First-principles data

antiparallel-stacked heterobilayer of MgCl2 atop GaS with the stacking sequence AbbA CbA, stacking order: bottom → top, anions: uppercase, in-plane lattices: strained to match
functional: optB86b-vdW
remark: not checked against measurements
E − E(AbbA BaC): -0.58 meV per unit cell
vdW gap d_vdW (atomic plane to atomic plane): 3.122 Å
electrostatic potential of the top vacuum region relative to the bottom one: 116.8 mV
ω_shear (rigid layers): 18.6 1/cm
interlayer breathing frequency ωLB in the rigid-layer model: 37.4 1/cm